Simulation summary

Hg(NO3)(OH) (P21/c)
functional: r²SCAN+rVV10 shifted to the HSE06 gap
threshold energy for direct absorption of 1 per micrometer: 4.43 eV
calculated onset–gap separation (E_onset − E_gap): 0.65 eV
threshold energy for direct absorption of 10 per micrometer: 5.54 eV
optical absorption coefficient for vertical transitions at a wavelength of 589 nm: 0.00 per μm
ideal solar conversion efficiency of a 0.5 micron thick PV cell without phonon-assisted absorption: 0.0 %

C20H19F (P-1)
functional: r²SCAN+rVV10 shifted to the HSE06 gap
threshold energy for direct absorption of 1 per micrometer: 3.93 eV
calculated onset–gap separation (E_onset − E_gap): 0.06 eV
threshold energy for direct absorption of 10 per micrometer: 4.02 eV
optical absorption coefficient for vertical transitions at a wavelength of 589 nm: 0.00 per μm
ideal solar conversion efficiency of a 0.5 micron thick PV cell without phonon-assisted absorption: 0.1 %

Ba4F4Ga2MnS6 (Cmce)
functional: r²SCAN shifted to the HSE06 gap
threshold energy for direct absorption of 1 per micrometer: 4.21 eV
calculated onset–gap separation (E_onset − E_gap): 0.33 eV
threshold energy for direct absorption of 10 per micrometer: 4.87 eV
optical absorption coefficient for vertical transitions at a wavelength of 589 nm: 0.00 per μm
ideal solar conversion efficiency of a 0.5 micron thick PV cell without phonon-assisted absorption: 0.0 %

BaO3 (barium oxide) (Aea2)
functional: r²SCAN shifted to the HSE06 gap
threshold energy for direct absorption of 1 per micrometer: 4.98 eV
calculated onset–gap separation (E_onset − E_gap): 0.49 eV
threshold energy for direct absorption of 10 per micrometer: 5.40 eV
optical absorption coefficient for vertical transitions at a wavelength of 589 nm: 0.00 per μm
ideal solar conversion efficiency of a 0.5 micron thick PV cell without phonon-assisted absorption: 0.0 %

TlCrPa2O8 (thallium chromium protactinium oxide) (Cmmm)
functional: r²SCAN shifted to the HSE06 gap
threshold energy for direct absorption of 1 per micrometer: 3.48 eV
calculated onset–gap separation (E_onset − E_gap): 0.48 eV
threshold energy for direct absorption of 10 per micrometer: 4.84 eV
optical absorption coefficient for vertical transitions at a wavelength of 589 nm: 0.00 per μm
ideal solar conversion efficiency of a 0.5 micron thick PV cell without phonon-assisted absorption: 1.4 %

CeAc2NiO6 (cerium actinium nickel oxide) (C2/m)
functional: r²SCAN+U shifted to the HSE06 gap
threshold energy for direct absorption of 1 per micrometer: 4.06 eV
calculated onset–gap separation (E_onset − E_gap): 0.57 eV
threshold energy for direct absorption of 10 per micrometer: 4.47 eV
optical absorption coefficient for vertical transitions at a wavelength of 589 nm: 0.00 per μm
ideal solar conversion efficiency of a 0.5 micron thick PV cell without phonon-assisted absorption: 0.1 %

orthorhombic perovskite O3PbZr (Pbam)
functional: r²SCAN shifted to the HSE06 gap
threshold energy for direct absorption of 1 per micrometer: 3.91 eV
calculated onset–gap separation (E_onset − E_gap): 0.06 eV
threshold energy for direct absorption of 10 per micrometer: 4.67 eV
optical absorption coefficient for vertical transitions at a wavelength of 589 nm: 0.00 per μm
ideal solar conversion efficiency of a 0.5 micron thick PV cell without phonon-assisted absorption: 0.1 %

AcF6H2Rb (C2/c)
functional: r²SCAN shifted to the HSE06 gap
threshold energy for direct absorption of 1 per micrometer: 9.03 eV
calculated onset–gap separation (E_onset − E_gap): 0.13 eV
threshold energy for direct absorption of 10 per micrometer: 10.42 eV
optical absorption coefficient for vertical transitions at a wavelength of 589 nm: 0.00 per μm
ideal solar conversion efficiency of a 0.5 micron thick PV cell without phonon-assisted absorption: 0.0 %

CNiO3 (Pna21)
functional: r²SCAN+U shifted to the HSE06 gap
threshold energy for direct absorption of 1 per micrometer: 5.03 eV
calculated onset–gap separation (E_onset − E_gap): 0.06 eV
threshold energy for direct absorption of 10 per micrometer: 5.15 eV
optical absorption coefficient for vertical transitions at a wavelength of 589 nm: 0.00 per μm
ideal solar conversion efficiency of a 0.5 micron thick PV cell without phonon-assisted absorption: 0.0 %

GdN7RaSi4 (P63mc)
functional: r²SCAN shifted to the HSE06 gap
threshold energy for direct absorption of 1 per micrometer: 4.81 eV
calculated onset–gap separation (E_onset − E_gap): 0.82 eV
threshold energy for direct absorption of 10 per micrometer: 5.17 eV
optical absorption coefficient for vertical transitions at a wavelength of 589 nm: 0.00 per μm
ideal solar conversion efficiency of a 0.5 micron thick PV cell without phonon-assisted absorption: 0.0 %

Li2PbHgF8 (C2/m)
functional: r²SCAN shifted to the HSE06 gap
threshold energy for direct absorption of 1 per micrometer: 4.26 eV
calculated onset–gap separation (E_onset − E_gap): 0.65 eV
threshold energy for direct absorption of 10 per micrometer: 4.54 eV
optical absorption coefficient for vertical transitions at a wavelength of 589 nm: 0.00 per μm
ideal solar conversion efficiency of a 0.5 micron thick PV cell without phonon-assisted absorption: 0.0 %

C12H14FeN2O2S2 (P-1)
functional: r²SCAN+rVV10 shifted to the HSE06 gap
threshold energy for direct absorption of 1 per micrometer: 3.51 eV
calculated onset–gap separation (E_onset − E_gap): 0.30 eV
threshold energy for direct absorption of 10 per micrometer: 4.53 eV
optical absorption coefficient for vertical transitions at a wavelength of 589 nm: 0.00 per μm
ideal solar conversion efficiency of a 0.5 micron thick PV cell without phonon-assisted absorption: 1.8 %

AgLaO8S2 (P-3m1)
functional: r²SCAN shifted to the HSE06 gap
threshold energy for direct absorption of 1 per micrometer: 5.77 eV
calculated onset–gap separation (E_onset − E_gap): 0.15 eV
threshold energy for direct absorption of 10 per micrometer: 7.19 eV
optical absorption coefficient for vertical transitions at a wavelength of 589 nm: 0.00 per μm
ideal solar conversion efficiency of a 0.5 micron thick PV cell without phonon-assisted absorption: 0.0 %

K2Zr3OF12 (R-3m)
functional: r²SCAN shifted to the HSE06 gap
threshold energy for direct absorption of 1 per micrometer: 7.66 eV
calculated onset–gap separation (E_onset − E_gap): 0.01 eV
threshold energy for direct absorption of 10 per micrometer: 7.66 eV
optical absorption coefficient for vertical transitions at a wavelength of 589 nm: 0.00 per μm
ideal solar conversion efficiency of a 0.5 micron thick PV cell without phonon-assisted absorption: 0.0 %

RbFeCl3·2H2O (Pcca)
functional: r²SCAN+U shifted to the HSE06 gap
threshold energy for direct absorption of 1 per micrometer: 5.12 eV
calculated onset–gap separation (E_onset − E_gap): 1.06 eV
threshold energy for direct absorption of 10 per micrometer: 5.22 eV
optical absorption coefficient for vertical transitions at a wavelength of 589 nm: 0.00 per μm
ideal solar conversion efficiency of a 0.5 micron thick PV cell without phonon-assisted absorption: 0.0 %

Ra2SrTi3O9 (Cmm2)
functional: r²SCAN shifted to the HSE06 gap
threshold energy for direct absorption of 1 per micrometer: 3.85 eV
calculated onset–gap separation (E_onset − E_gap): 0.49 eV
threshold energy for direct absorption of 10 per micrometer: 4.12 eV
optical absorption coefficient for vertical transitions at a wavelength of 589 nm: 0.00 per μm
ideal solar conversion efficiency of a 0.5 micron thick PV cell without phonon-assisted absorption: 0.5 %

BaHI2K (P4/nmm)
functional: r²SCAN+rVV10 shifted to the HSE06 gap
threshold energy for direct absorption of 1 per micrometer: 4.75 eV
calculated onset–gap separation (E_onset − E_gap): 0.69 eV
threshold energy for direct absorption of 10 per micrometer: 5.34 eV
optical absorption coefficient for vertical transitions at a wavelength of 589 nm: 0.00 per μm
ideal solar conversion efficiency of a 0.5 micron thick PV cell without phonon-assisted absorption: 0.0 %

BaV2O6 (barium vanadium oxide) (P-31m)
functional: r²SCAN shifted to the HSE06 gap
threshold energy for direct absorption of 1 per micrometer: 3.12 eV
calculated onset–gap separation (E_onset − E_gap): 0.27 eV
threshold energy for direct absorption of 10 per micrometer: 3.78 eV
optical absorption coefficient for vertical transitions at a wavelength of 589 nm: 0.00 per μm
ideal solar conversion efficiency of a 0.5 micron thick PV cell without phonon-assisted absorption: 2.9 %

O7P2VZn (P21/c)
functional: r²SCAN+U shifted to the HSE06 gap
threshold energy for direct absorption of 1 per micrometer: 4.65 eV
calculated onset–gap separation (E_onset − E_gap): 1.28 eV
threshold energy for direct absorption of 10 per micrometer: 7.66 eV
optical absorption coefficient for vertical transitions at a wavelength of 589 nm: 0.00 per μm
ideal solar conversion efficiency of a 0.5 micron thick PV cell without phonon-assisted absorption: 0.1 %

KSeCN (P21/c)
functional: r²SCAN+rVV10 shifted to the HSE06 gap
threshold energy for direct absorption of 1 per micrometer: 5.12 eV
calculated onset–gap separation (E_onset − E_gap): 0.17 eV
threshold energy for direct absorption of 10 per micrometer: 5.32 eV
optical absorption coefficient for vertical transitions at a wavelength of 589 nm: 0.00 per μm
ideal solar conversion efficiency of a 0.5 micron thick PV cell without phonon-assisted absorption: 0.0 %

CsGaSn2F8 (cesium gallium tin fluoride) (P-1)
functional: r²SCAN shifted to the HSE06 gap
threshold energy for direct absorption of 1 per micrometer: 4.29 eV
calculated onset–gap separation (E_onset − E_gap): 0.27 eV
threshold energy for direct absorption of 10 per micrometer: 4.31 eV
optical absorption coefficient for vertical transitions at a wavelength of 589 nm: 0.00 per μm
ideal solar conversion efficiency of a 0.5 micron thick PV cell without phonon-assisted absorption: 0.0 %

Ga2ZrBr6 (gallium zirconium bromide) (P21/c)
functional: r²SCAN+rVV10 shifted to the HSE06 gap
threshold energy for direct absorption of 1 per micrometer: 2.92 eV
calculated onset–gap separation (E_onset − E_gap): 0.12 eV
threshold energy for direct absorption of 10 per micrometer: 3.05 eV
optical absorption coefficient for vertical transitions at a wavelength of 589 nm: 0.00 per μm
ideal solar conversion efficiency of a 0.5 micron thick PV cell without phonon-assisted absorption: 5.6 %

NaCu4O(PO4)2Cl (P21/c)
functional: r²SCAN shifted to the HSE06 gap
threshold energy for direct absorption of 1 per micrometer: 3.56 eV
calculated onset–gap separation (E_onset − E_gap): 0.13 eV
threshold energy for direct absorption of 10 per micrometer: 3.76 eV
optical absorption coefficient for vertical transitions at a wavelength of 589 nm: 0.00 per μm
ideal solar conversion efficiency of a 0.5 micron thick PV cell without phonon-assisted absorption: 1.2 %

AtH2K (P21/m)
functional: r²SCAN+rVV10 shifted to the HSE06 gap
threshold energy for direct absorption of 1 per micrometer: 4.56 eV
calculated onset–gap separation (E_onset − E_gap): 0.02 eV
threshold energy for direct absorption of 10 per micrometer: 4.85 eV
optical absorption coefficient for vertical transitions at a wavelength of 589 nm: 0.00 per μm
ideal solar conversion efficiency of a 0.5 micron thick PV cell without phonon-assisted absorption: 0.0 %

BaO6SbV (P-31c)
functional: r²SCAN shifted to the HSE06 gap
threshold energy for direct absorption of 1 per micrometer: 3.44 eV
calculated onset–gap separation (E_onset − E_gap): 0.29 eV
threshold energy for direct absorption of 10 per micrometer: 3.84 eV
optical absorption coefficient for vertical transitions at a wavelength of 589 nm: 0.00 per μm
ideal solar conversion efficiency of a 0.5 micron thick PV cell without phonon-assisted absorption: 1.5 %

BrINaTl (R3m)
functional: r²SCAN+rVV10 shifted to the HSE06 gap
threshold energy for direct absorption of 1 per micrometer: 3.97 eV
calculated onset–gap separation (E_onset − E_gap): 0.59 eV
threshold energy for direct absorption of 10 per micrometer: 4.09 eV
optical absorption coefficient for vertical transitions at a wavelength of 589 nm: 0.00 per μm
ideal solar conversion efficiency of a 0.5 micron thick PV cell without phonon-assisted absorption: 0.1 %

KYb(BH4)4 (C2/c)
functional: r²SCAN shifted to the HSE06 gap
threshold energy for direct absorption of 1 per micrometer: 4.37 eV
calculated onset–gap separation (E_onset − E_gap): 0.01 eV
threshold energy for direct absorption of 10 per micrometer: 5.66 eV
optical absorption coefficient for vertical transitions at a wavelength of 589 nm: 0.00 per μm
ideal solar conversion efficiency of a 0.5 micron thick PV cell without phonon-assisted absorption: 0.0 %

orthorhombic CrGdO3
functional: r²SCAN+U shifted to the HSE06 gap
threshold energy for direct absorption of 1 per micrometer: 4.65 eV
calculated onset–gap separation (E_onset − E_gap): 0.25 eV
threshold energy for direct absorption of 10 per micrometer: 5.22 eV
optical absorption coefficient for vertical transitions at a wavelength of 589 nm: 0.00 per μm
ideal solar conversion efficiency of a 0.5 micron thick PV cell without phonon-assisted absorption: 0.0 %

AtBrN2Sr4 (R-3m)
functional: r²SCAN+rVV10 shifted to the HSE06 gap
threshold energy for direct absorption of 1 per micrometer: 2.79 eV
calculated onset–gap separation (E_onset − E_gap): 0.11 eV
threshold energy for direct absorption of 10 per micrometer: 3.43 eV
optical absorption coefficient for vertical transitions at a wavelength of 589 nm: 0.00 per μm
ideal solar conversion efficiency of a 0.5 micron thick PV cell without phonon-assisted absorption: 7.0 %

Pb2CdSnCl8 (lead cadmium tin chloride) (P2/m)
functional: r²SCAN shifted to the HSE06 gap+SOC
threshold energy for direct absorption of 1 per micrometer: 3.41 eV
calculated onset–gap separation (E_onset − E_gap): 0.27 eV
threshold energy for direct absorption of 10 per micrometer: 3.63 eV
optical absorption coefficient for vertical transitions at a wavelength of 589 nm: 0.00 per μm
ideal solar conversion efficiency of a 0.5 micron thick PV cell without phonon-assisted absorption: 1.5 %

NH4SCN (P21/c)
functional: r²SCAN+rVV10 shifted to the HSE06 gap
threshold energy for direct absorption of 1 per micrometer: 5.68 eV
calculated onset–gap separation (E_onset − E_gap): 0.22 eV
threshold energy for direct absorption of 10 per micrometer: 5.92 eV
optical absorption coefficient for vertical transitions at a wavelength of 589 nm: 0.00 per μm
ideal solar conversion efficiency of a 0.5 micron thick PV cell without phonon-assisted absorption: 0.0 %

BaPoTeO6 (P312)
functional: r²SCAN shifted to the HSE06 gap+SOC
threshold energy for direct absorption of 1 per micrometer: 3.54 eV
calculated onset–gap separation (E_onset − E_gap): 0.08 eV
threshold energy for direct absorption of 10 per micrometer: 3.74 eV
optical absorption coefficient for vertical transitions at a wavelength of 589 nm: 0.00 per μm
ideal solar conversion efficiency of a 0.5 micron thick PV cell without phonon-assisted absorption: 1.0 %